Calculated properties

1. CuMn2S3 (Cc): DFT (r2SCAN) (remark: the magnetic order is undecided) magnetic moment per atom 0.0 μ_B/atom
2. Cs3AlBrCl5 (F-43m): DFT (r2SCAN) G 7 GPa, Young modulus 19 GPa
3. GdPdPt2 (P4/mmm): DFT (r2SCAN) largest atomic magnetic moment 7.01 μB, volume magnetization μ0M 0.00 T, magnitude of the spin polarisation P at the Fermi energy 0.0 %, energy change from FM to the most stable non-FM ordering -4 meV per magnetic atom
4. Mn3Ge2Sb (P63/mmc): DFT (r2SCAN) calculated bandgap 0.0 eV
5. Co2NbO6 (P-31m): DFT (r2SCAN) magnetic moment per atom 0.1 μ_B/atom
6. Fe2Rh2O5F3 (Amm2): r2SCAN+U ΔHf -1.6 eV per atom
7. CdInAsS (R3m): HSE06 with spin-orbit coupling calculated bandgap 0.5 eV
8. V7O12 (P-1): r2SCAN+U atomic volume 10 Å³ per atom
9. Pb2TiReO6 (P-1): hybrid DFT (HSE06) ΔHf -1.8 eV per atom
10. Rh3Pt6B (R3m): DFT (r2SCAN) ΔHf -0.1 eV per atom
11. CaAg4SnTe4 (P4mm): HSEsol ΔHf -0.5 eV per atom
12. PdCu4 (P42/m): DFT (r2SCAN) center of gravity of the occupied Cu d-projected DOS -2.71 eV
13. TlGeCl3 (P63mc), no spin: DFT (r2SCAN) calculated bandgap 3.9 eV
14. LiCeTl4 (P-3m1): DFT (PBE) ΔHf -0.1 eV per atom
15. FeCo2Pd (Fm-3m): DFT (r2SCAN) magnetic moment per atom 1.8 μ_B/atom
16. AcNi2Sn2 (P4/nmm): DFT (r2SCAN) atomic volume 21 Å³ per atom
17. lithium orthoplumbate (C2): DFT (r2SCAN) magnetic moment per atom 0.0 μ_B/atom
18. W3Se2Br12 (C2/m): r2SCAN+rVV10 magnetic moment per atom 0.0 μ_B/atom
19. K2Ti5O8N2 (C2/m): r2SCAN+rVV10 calculated bandgap 2.4 eV
20. LiBe2CrO4 (P3m1): r2SCAN+U largest atomic magnetic moment 2.33 μB, volume magnetization μ0M 0.00 T, energy change from FM to the most stable non-FM ordering -99.2 meV per magnetic atom
21. K3NbSe4 (I-43m): r2SCAN+rVV10 mass density 3.49 g/cc, energy relative to the most stable decomposition products 28 meV per atom, cohesive energy (E_coh) 3.83 eV per atom
22. barium tungstate (P3121): DFT (PBE) atomic volume 19 Å³ per atom
23. Ra2FeWO6 (I4/mmm): DFT (r2SCAN) ΔHf -2.6 eV per atom
24. CsRh2Te2 (I4/mmm): DFT (PBE) magnetic moment per atom 0.1 μ_B/atom